Calculated properties

We ran PBEsol on HSE06 geometries on Ta in an interstitial position in α-Al2O3 (charge 0, spin 1/2, about C1 symmetry, nucleus: Ta with 6 O at 2.16 to 2.22 Å and 2 Al at 2.31 Å, part of the defect and with the most spin) (remark: transition-metal guests' couplings missed their lab check; much of the isotropic part may be the PAW potential's error; the PAW potential made test molecules' isotropic parts too large; the orbital term is left out, and may be large; the isotropic part lacks core polarization) and found that its isotropic ¹⁸¹Ta hyperfine coupling a is -172 MHz. We ran harmonic transition-state theory on RPBE//rev-vdW-DF2 on the reaction HCOOH* → HCO* + OH* on Ir(111) precovered with 1.9 hfac per nm² (1.61 nm² cell, hfac: hexafluoroacetylacetonate) (remark: the reactant is unbound in this method, so this means little) and found that its log10 of the forward rate constant in s⁻¹ (200 °C) is -0.5, its log10 of the forward rate constant in s⁻¹ (300 °C) is 1.6 and its log10 of the forward rate constant in s⁻¹ (400 °C) is 3.1. We ran RPBE on Y diffusion along the coincidence interface of Rh(111) with O-terminated α-quartz SiO2(0001) (matched at 13:4 surface cells, rotated by 13.9°, SiO2 strained by -1.5% and -1.5%) (remark: the same calculation in r2SCAN missed its lab check; an idealized interface; metastable, as the host can rebuild around the defect; the defect probably lies lower away from the interface) and found that its energy of the Y interstitial or interstitialcy above the most stable state of Y there is 1.63 eV. We ran HSE06 (relaxed in HSE06) on F_O in a-InGaZnO4 (O site originally coordinated by two Ga at 1.89 and 1.89 Å and one In at 2.20 Å) (remark: a learned potential made the glass; not checked against measurements; one site in one model; one of its charges may have a lower form; includes a lasting rearrangement of the glass) and found that its transition level below conduction band (+1/-1) is -0.75 eV. We ran rev-vdW-DF2 on Si2H6 on Si-terminated NiSi2(111) with 1.7 preadsorbed PF3 per nm² (supercell area of 1.15 nm²) and found that its net Bader charge on the adsorbate is -0.04 e, its work function change on adsorption is 0.05 eV and its highest harmonic wavenumber of the adsorbate is 2153 cm-1. We ran r2SCAN+rVV10 on r2SCAN geometries on (111) cleavage with Cr replacing Rh atoms at the fracture plane in cubic Rh (No. 225) (4.0 Cr atoms/nm² (1 per 4 primitive surface cells), charge-neutral supercell, cleaved between atomic layers 2.19 Å apart) (remark: the same calculation in r2SCAN missed its lab check; r2SCAN probably overstates the clean faces' magnetism) and found that its change in the relaxed work of separation per Cr atom (its segregation energy from the crystal to the new surface, negative if it embrittles) is 0.04 eV and its relative change in the relaxed work of separation (from the pure crystal's) is 0.4 %. We ran r2SCAN ΔSCF on HSE06 geometries on a Si atom (bonded to 2 Si at 2.34 to 2.42 Å and 1 Ge at 2.42 Å; 2.0 Å from the defect's centre; 6.4 Å into the Si0.5Ge0.5 from the interface) at a Si vacancy (charge -2; 7.7 Å into the Si0.5Ge0.5 from the interface) in a stack of pseudomorphic Si0.5Ge0.5 on Si(001) (remark: atoms' shifts narrowly missed their lab check; one small model of the interface; not converged with the cell's size; the frozen core made Si's shifts 12% too large in test molecules) and found that its core-level Si 2p binding-energy shift (relative to the same atom without the defect) is -0.95 eV. When monoclinic P21/c ZrO2 co-doped with Y (6.25%) and Mo (3.12%) on the cation sublattice (relaxed lattice parameters and positions (zero stress), one Zr29Y2MoO64 SQS, no configurational averaging) is calculated with r2SCAN+rVV10, the mean static permittivity (at fixed strain) is 20.5, the lowest principal static permittivity (at fixed strain) is 16.4, the middle principal static permittivity (at fixed strain) is 21.6 and the highest principal static permittivity (at fixed strain) is 23.5. When an O atom (of a hydroxyl; neighbours In at 2.13 Å (which has 6 O), In at 2.17 Å (6 O); H at 0.980 Å; 0.98 Å from the defect) at interstitial H (charge +1; as a hydroxyl; nearest metals Ga at 2.4 Å, In at 2.5 Å, Ga at 2.6 Å, In at 2.7 Å and Ga at 2.8 Å) in amorphous In-Ga oxide (In:Ga = 1:2) is calculated with LAK with a full core hole on r2SCAN geometries (remark: such values missed their lab check; a learned potential made the glass), the shift of the onset of the O K-edge absorption (relative to the same atom without the defect) is 1.90 eV and the shift of the centroid of the O K-edge absorption (relative to the same atom without the defect) is 1.02 eV. When a C atom (in C2H5Zn; bonded to 2 H, C and Zn) of the adsorbed product of the step N-H* + ZnEt2 → N-ZnEt* + C2H6 on (111) surface of TiN with a full NH overlayer where the next nitrogen layer would lie (adsorption density 1.08 nm⁻²) is calculated with r2SCAN+rVV10 (remark: an idealized termination; the product may have lower forms), the shortest bond length C-H is 1.09 Å, the longest bond length C-H is 1.10 Å, the bond length C-C is 1.53 Å, the bond length C-Zn is 1.95 Å and the height above the adsorbate-free surface's top heavy atom is 3.2 Å. When Ta at the Σ17 (410)[001] symmetric tilt grain boundary in fcc Cu (1.26 solute atoms per nm²) is calculated with PBEsol (remark: the same calculation in r2SCAN missed its lab check), the segregation energy from its most stable site in bulk Cu (negative if bound) (most stable site) is -1.09 eV. We ran HSE06 on an O-vacancy–2H complex near the interface of an orthorhombic Hf0.5Zr0.5O2(100) layer on amorphous SiO2 (d = 1.8 Å from interface 1, in the o-Hf0.5Zr0.5O2 region) (remark: one site in one model; not checked against measurements) and found that its binding energy (positive if bound) relative to 2 free H atoms (charge +1 before and after) is 3.69 eV, its binding energy (positive if bound) relative to 2 free H atoms (charge 0 before and after) is 5.92 eV, its binding energy (positive if bound) relative to 2 free H atoms (charge -1 before and after) is 6.05 eV, its binding energy (positive if bound) relative to 2 free H atoms (charge -2 before and after) is 5.95 eV and its binding energy (positive if bound) relative to 2 free H atoms (Fermi level at the CBM of orthorhombic Hf0.5Zr0.5O2) is 5.95 eV. We ran HSE06 ΔSCF on r2SCAN+rVV10 geometries on a C atom (bonded to H, N and 2 C; one of 4 alike) of intact adsorbed bis(N,N'-diisopropylacetamidinato)magnesium on α-cristobalite SiO2(101) surface with 4.9 single silanol groups per nm² (adsorption density 0.61 nm⁻²) (remark: its lab check passed, but had no case like this; at best metastable, as a reacted form is lower) and found that its core-level C 1s binding energy (from the vacuum level of the adsorbate-free surface, calibrated to one measured line) is 291.01 eV. When the band of the antisymmetric Si-Cl stretch of Cl bonded to Si (2 modes per cell) at the reacting site after the step O-H* + Si2Cl6 → O-Si(SiCl3)Cl2* + HCl (SiCl3 = trichlorosilyl) on hydroxylated monoclinic HfO2(-111) with terminal and bridging OH densities of 2.3 and 2.3 nm⁻² respectively (1.3 nm² surface cell) is calculated with PBEsol (remark: such values missed their lab check in r2SCAN+rVV10; the product may have lower forms), the harmonic wavenumber (intensity-weighted mean) is 561 cm-1. We ran r2SCAN+rVV10 on a supported Mn_4 cluster on bare NiAl(110) (most stable of the structures adsorbed flat) and found that its shortest Mn-Mn distance within the cluster is 2.60 Å, its shortest distance to a surface Ni atom is 2.33 Å, its net Bader charge on the cluster is 1.07 e, its net Hirshfeld spin moment on the cluster is 9.2 μB and its adhesion energy against the free cluster frozen in this shape (positive if bound) is 8.92 eV. We ran r2SCAN+rVV10//rev-vdW-DF2 on the reaction SiH3N(CH3)2* → N(CH3)2* + SiH3* on Si-terminated NbSi2(10-12) precovered with 16.9 Nb per nm² (1.53 nm² cell) (remark: the same calculation in rev-vdW-DF2 missed its lab check on clean surfaces' barriers; the surface itself rearranges; counts from the reactant's rearranged layer; the layer is metastable; only an estimate, as no saddle converged) and found that its energy of the transition state relative to the gas-phase reactant is -3.35 eV. When an O atom (in H2O, which has no bond to the surface; bonded to 2 H) of reacted H2O2 (split into H2O (with no bond to the surface) and O (on Si)) on chlorine-passivated Si(111) surface with one Cl per outermost Si atom (adsorption density 0.87 nm⁻²) is calculated with PBEsol ΔSCF on r2SCAN+rVV10 geometries (remark: not checked against measurements; other products may be lower), the core-level O 1s binding-energy shift (relative to O bonded to H and O in gaseous H2O2) is -3.08 eV. When Si/Ti-terminated Ti5Si3(0001) with adsorbed HCO is calculated with optB88-vdW//rev-vdW-DF2 (remark: the same calculation in rev-vdW-DF2 missed its lab check; the program warned about an electronic state), the formation energy (against CH4(g), H2O(g) and H2(g)) is -0.68 eV. We ran PBEsol on HSE06 geometries on a Si dangling bond (backed by three N) with B in place of the Si (charge 0; 6.6 Å into the amorphous Si3N4 from the interface; nearest its centre are B at 0.0 Å, N at 1.5 Å and N at 1.5 Å) in a stack of SiO2-on-Si3N4 structure (remark: atoms' shifts narrowly missed their lab check; one small model of the interface) and found that its initial-state N 1s binding-energy shift caused by the defect (one atom 1.5 Å from the defect's centre, the 3rd highest in value of 3 sorts there) is -0.03 eV, its initial-state N 1s binding-energy shift caused by the defect (one atom 1.5 Å from the defect's centre, the 2nd highest in value of 3 sorts there) is 0.07 eV, its initial-state N 1s binding-energy shift caused by the defect (one atom 1.5 Å from the defect's centre, the highest in value of 3 sorts there) is 0.23 eV, its initial-state N 1s binding-energy shift caused by the defect (one atom 2.4 Å from the defect's centre) is 0.03 eV, its initial-state Si 2p binding-energy shift caused by the defect (one atom 2.6 Å from the defect's centre) is -0.04 eV and its initial-state Si 2p binding-energy shift caused by the defect (mean over 2 atoms 2.7 Å from the defect's centre, the lower in value of 2 sorts there) is 0.07 eV. When the reaction N2H4* → NH2NH* + H* on Mo(110) precovered with 1.1 PhMe per nm² (1.75 nm² cell) is calculated with r2SCAN+rVV10//rev-vdW-DF2 (remark: the same calculation in rev-vdW-DF2 missed its lab check on clean surfaces' barriers; any barrier to entering the layer is left out), the energy of the transition state relative to the gas-phase reactant is -1.13 eV. We ran r2SCAN+rVV10 on the band of the Ru-O stretch of O bonded to Mo and Ru (mixed with the Mo-Cl stretch of Cl bonded to Mo; the higher in wavenumber of 2 such; one mode per cell) at the reacting site after the step MoO2Cl2 → MoO2Cl* + Cl* on bare Ru(0001) (1.0 nm² cell) (remark: the product may have lower forms) and found that its mean length of the stretching bonds is 2.072 Å, its Cartesian force constant between the bond's two atoms (along the bond) is 7.1 eV/Å² and its share of the named motion in the band is 77 %. When gaseous As(NH2)(NHtBu)2 (name: aminobis(tert-butylamino)arsine) is calculated with binary-encounter-Bethe (BEB) theory on G0W0 levels//ωB97X-D3(BJ) (remark: not checked against measurements), the electron energy at the peak of the ionization cross section is 72 eV. We ran r2SCAN on an O atom (bonded to 2 Ga; 3.91 Å from the defect) at an O vacancy holding one H (charge -1; as H on metal; the missing O was bonded to 1 In and 2 Ga; nearest metals Ga at 1.3 Å, Ga at 1.8 Å, In at 2.4 Å, Ga at 3.1 Å and Ga at 3.6 Å) in amorphous In-Ga oxide (In:Ga = 1:5) (remark: such values missed their lab check; a learned potential made the glass; the structure isn't a minimum in HSE06; it may ionize in a larger cell; metals trap two of the electrons, and in HSE06 such forms are almost never as stable as charge +1) and found that its quadrupole coupling C_Q of ¹⁷O is 5.27 MHz and its field-gradient asymmetry η is 0.30. We ran r2SCAN with a full core hole on an O atom (of a hydroxyl; neighbours Zn at 2.02 Å (which has 4 O), Zn at 2.06 Å (4 O), In at 2.20 Å (5 O); H at 0.990 Å; 0.99 Å from the defect) at interstitial H (charge +1; as a hydroxyl; nearest metals Zn at 2.4 Å, Zn at 2.4 Å, Zn at 2.6 Å, Zn at 2.6 Å and In at 2.6 Å) in amorphous In-Zn-O with In:Zn = 1:3 (1 eV broadening applied, energy calibrant: measured ZnO peak) (remark: not checked against measurements; a learned potential made the glass) and found that its peak cross-section of the O K-edge absorption (the only peak) is 1.59 Mb. We ran r2SCAN on an O atom (bonded to 2 Ga and 2 Zn; to 2 Ga and 1 Zn without the defect; 3.21 Å from the defect) at interstitial H (charge -1; as a hydroxyl; nearest metals Ga at 2.5 Å, Zn at 2.6 Å, Zn at 2.7 Å, Ga at 2.7 Å and Ga at 3.6 Å) in amorphous Ga-Zn-O with Ga:Zn = 1:1 (remark: such values missed their lab check; a learned potential made the glass; metals trap two of the electrons; includes a lasting rearrangement of the glass) and found that its quadrupole coupling C_Q of ¹⁷O is 2.53 MHz and its field-gradient asymmetry η is 0.52. When the aqueous HF + H3O⁺ etch step on an oxidized Ge nitride surface (cluster GeF3-NHGe(OH)3, Ge-N bond broken) (3 extra explicit H2O, [preassociated etchant] = 1 M, associative mechanism) is calculated with ωB97M-V/SMD//B3LYP-D4 (remark: this method missed its lab check; rough, as its top isn't a saddle), the gas-phase electronic part of the Gibbs energy barrier at 25 °C is 2.7 kJ/mol, the continuum solvation part of the Gibbs energy barrier at 25 °C is 65.8 kJ/mol, the zero-point part of the Gibbs energy barrier at 25 °C is -13.9 kJ/mol, the thermal enthalpy part of the Gibbs energy barrier at 25 °C is 0.9 kJ/mol and the entropic (-TΔS) part of the Gibbs energy barrier at 25 °C is -4.6 kJ/mol. When orthorhombic IrSi (No. 62) (MnP structure with b < a < c, under uniaxial tensile stress in the [010] direction) is calculated with RPBE (remark: past the first instability in r2SCAN), the true tensile stress (at 17.5% tensile strain) is 13.2 GPa, the true tensile stress (at 20% tensile strain) is 16.4 GPa, the true tensile stress (at 22.5% tensile strain) is 19.0 GPa, the true tensile stress (at 25% tensile strain) is 20.2 GPa, the true tensile stress (at 25.8% tensile strain) is 20.3 GPa and the true tensile stress (at 27.5% tensile strain) is 20.0 GPa. When AlCl3 adsorbed on Al-terminated Al3Ta(110) precovered with 17.2 Al per nm² (1.4 nm² cell) is calculated with r2SCAN+rVV10//rev-vdW-DF2 (remark: the same calculation in rev-vdW-DF2 missed its lab check on clean surfaces), the adsorption energy (negative if bound) is -1.21 eV and the change in adsorption energy from the clean surface (positive if weaker) is 1.22 eV. We ran r2SCAN on an O atom (bonded to 3 Ga; 3.80 Å from the defect) at an O vacancy holding one H (charge +1; as H on metal; the missing O was bonded to 1 In and 2 Ga; nearest metals Ga at 1.8 Å, Ga at 1.9 Å, In at 2.4 Å, Ga at 3.2 Å and Ga at 3.5 Å) in non-crystalline In–Ga–Zn oxide with [In]:[Ga]:[Zn] = 1:4:1 (remark: such values missed their lab check; a learned potential made the glass) and found that its quadrupole coupling C_Q of ¹⁷O is 5.79 MHz and its field-gradient asymmetry η is 0.41. We ran HISS on interstitial H near the interface of amorphous HfO2 on amorphous In2O3 (3.2 Å into the amorphous In2O3 from interface 1, bonded to 1 O at charge +1, bonded to 1 In at charge -1, Fermi level at the VBM of amorphous In2O3, against H2 molecules) (remark: one site in one model; not checked against measurements) and found that its formation energy (charge +1) is -3.97 eV. We ran rev-vdW-DF2//r2SCAN+rVV10 on the reaction GeH4(g) → GeH3* + H* (dissociative adsorption) at two neighbouring top atoms (bare Si and bare Si) on otherwise H-covered 4H-SiC(0001) (0.98 nm² cell) (remark: not checked against measurements; its electronic state is in doubt) and found that its reaction energy (from the separated reactants to the product, at the best site found) is -3.18 eV. When a C atom (in C2H6Al; bonded to 3 H and Al; C-Al 1.99 Å) of the adsorbed product of the step O-H* + AlMe3 → O-AlMe2* + CH4 on hydroxylated β-Ga2O3(010), with 5.8 terminal OH and 5.8 bridging OH per nm² (coverage 0.73 per nm²) is calculated with r2SCAN ΔSCF on r2SCAN+rVV10 geometries (remark: its lab check passed, but had no case like this; the product may have lower forms), the core-level C 1s binding energy (from the vacuum level of the adsorbate-free surface, calibrated to one measured line) is 287.91 eV.